First-principles data

[RS-DDH] TiPt2S3Se3 [Cm, #8], -1.5% biaxial strain in the (001) plane: computed smallest direct gap = 0.895 eV
[DFT (r2SCAN)] SrPbSSe [R3m, #160]: computed smallest direct gap = 2.029 eV
[DFT (r2SCAN)] InAlPAs [Pmm2], on the lattice of InGaPAs: computed smallest direct gap = 1.337 eV
[HSE12s] Sr3CaCl8 (strontium calcium chloride) [I4/mmm, #139]: computed smallest direct gap = 6.617 eV, shear modulus (Hill average) = 13.87 GPa, Young's modulus (Hill average) = 37.10 GPa, elastic constant C11 = 77.02 GPa, elastic constant C12 = 18.50 GPa, elastic constant C13 = 18.42 GPa